rev-vdW-DF2 run on reaction IrCp(CO)2* + O* → IrCp(CO)* + CO2* on Ir(111) precovered with 7.4 O per nm², 1.61 nm² surface supercell (remark: the barrier may be far too high, as the path may not begin at the reactant's lowest pose) finished: transition-state Ir–C bond length for the bond being broken = 2.12 angstrom, forming C-O bond distance at the TS = 1.98 angstrom, rigid-slab imaginary frequency at the first-order saddle point, given as a positive number = 370 1/cm, net charge on the adsorbate at the saddle point (Bader partitioning) = -0.27 e, zero-point energy contribution to the forward activation barrier = -0.03 eV
LAK on r2SCAN geometries run on amorphous indium-gallium oxide (2:1 In:Ga), O atom (bonded to 3 In; 3.87 Å from the defect) at an O vacancy (charge +2; the missing O was bonded to 1 In and 2 Ga; nearest metals Ga at 2.6 Å, In at 2.7 Å, In at 2.9 Å, Ga at 2.9 Å and Ga at 3.5 Å) (remark: such values missed their lab check; a learned potential made the glass; includes a lasting rearrangement of the glass) finished: ¹⁷O quadrupolar coupling constant C_Q = 4.10 MHz
RPBE ΔSCF on r2SCAN+rVV10 geometries run on Ru(0001) with 1 ML of H in fcc sites, N atom (in a molecule with no bond to the surface; bonded to 2 C and Si) of intact adsorbed SiMe3(NMe2), coverage = 0.99/nm2 (remark: its lab check passed, but had no case like this; the hole is probably overscreened in this small cell) finished: N 1s BE (vs. E_F, one-point calibration to experiment) = 397.91 eV
DD-r2SCAN run on beta-Ga2O3 (space group C2/m), Hf on Ga's site next to a vacancy of Ga, on the Ga site with 4 O neighbours at a mean 1.84 Å and the Ga site with 4 O neighbours at a mean 1.84 Å, net spin 1 μB at charge -1 and 0 μB at charge -2, in a metastable form at charge -2 (remark: it has rearranged away from the named sites; one charge is never the lowest (negative U); the host also self-traps holes; from an extrapolated curve; such barriers missed their lab check, and real ones can be far lower) finished: classical hole-capture energy barrier from the crossing of the configuration-coordinate curves, initial charge -2 = 0.61 eV
HSE06 (relaxed in HSE06) run on H_i defect in amorphous In-Ga-Zn oxide, cation ratio In:Ga:Zn = 4:1:1, Fermi level at the conduction band edge, relative to ½H2 (remark: a learned potential made the glass; the activation energy is too high, to judge by measurements) finished: standard deviation among samples of the sum E_f(most stable site) + long-range E_m, charge +1 = 0.11 eV
PBEsol on r2SCAN+rVV10 geometries run on shorted MIM capacitor with a wurtzite Al0.67Sc0.33N(0001) dielectric and Pt(111) electrodes, 8 cation planes thick, ordered alloy with zigzag chains of the rarer cation, fcc Pt strained to fit the film, single domain, with 1/3 O added for each outermost cation at its top interface, polarized away from the top interface (remark: not checked against measurements; an interface reacted) finished: change in electron barrier height at the top interface relative to the stoichiometric interface = -0.29 eV
HISS run on monoclinic ZrO2 (space group P21/c), Au on Zr's site, net spin 0 μB at charge +1 and 1 μB at charge 0 (remark: one charge is never the lowest (negative U); such values missed their lab check) finished: vertical emission energy for radiative electron capture at charge state +1 = 1.08 eV
LAK on r2SCAN geometries run on underdense amorphous InGaZnO4 of density 5.24 g/cm³, In atom (neighbours O at 2.07, 2.08 and 2.15 Å; nearest metal Ga at 2.93 Å; 1.99 Å from the defect) with the most spin in its sphere at an O vacancy with one H 2.5 Å away (charge 0; as H on metal; the missing O was bonded to 1 In, 1 Ga and 1 Zn; the metals nearest to the vacant site are In at 2.0 Å, Zn at 2.2 Å, In at 2.6 Å, Ga at 3.1 Å and Zn at 3.1 Å) (remark: not checked against measurements; a learned potential made the glass; the isotropic part lacks core polarization; this form is never the stable one in HSE06) finished: isotropic hyperfine constant A_iso of ¹¹⁵In = 4306 MHz, ¹¹⁵In A-tensor principal value (smallest by absolute value) = 4183 MHz, ¹¹⁵In A-tensor principal value (middle by absolute value) = 4185 MHz, principal ¹¹⁵In hyperfine coupling constant of greatest magnitude = 4550 MHz
DFT-r2SCAN run on germanium, arsenic-phosphorus pair (As(Ge)–P(Ge)), net magnetization 0 μB (q = +2), 1 μB (q = +1) (remark: the pair isn't bound at some charges; such values missed their lab check) finished: reorganization energy in charge state +2, from the optimized geometry of charge state +1 = 0.25 eV, Huang–Rhys factor in charge state +2, starting from the geometry of charge state +1 = 14, effective phonon energy ħΩ in charge state +2, along the +2/+1 configuration coordinate = 18 meV, effective phonon energy ħΩ in charge state +1, along the +2/+1 configuration coordinate = 14 meV
RPBE on r2SCAN geometries run on tantalum mononitride (space group P-6m2, #187), antimony diffusion via vacancies, substitutional on the Ta site, paired with V_Ta (remark: not checked against measurements; activation energies built on it missed their lab check) finished: in-plane migration barrier, (001) plane = 3.61 eV, upper bound on the migration barrier for three-dimensional diffusion = 4.04 eV, E_saddle,max (solute hops) − E_min (solute–vacancy pair) = 1.61 eV
HSE06 on r2SCAN geometries run on amorphous In-Zn oxide (In:Zn = 1:2), O atom (neighbours Zn at 1.95 Å (which has 4 O), Zn at 1.99 Å (3 O), In at 2.11 Å (5 O), In at 2.34 Å (6 O); 2.7 Å from the defect) at an O vacancy holding two H (charge 0; as two H on metals; the missing O was bonded to 1 In and 3 Zn; nearest metals Zn at 1.9 Å, Zn at 2.0 Å, In at 2.1 Å, Zn at 2.7 Å and Zn at 2.9 Å) (remark: such values missed their lab check; a learned potential made the glass) finished: ¹⁷O quadrupolar coupling constant C_Q = 1.64 MHz, asymmetry η_Q of the quadrupole coupling tensor = 0.25
HSE06-D3(BJ)//r2SCAN+rVV10 run on bare α-Al2O3(0001), reaction SiH2(NHtBu)2 → SiH2(NHtBu)* + NHtBu* (dissociative adsorption), 1.37 nm² surface cell (remark: r2SCAN+rVV10 missed its lab check on barriers) finished: activation energy from the adsorbed state = 0.73 eV, transition-state energy relative to the separated reactants = -2.76 eV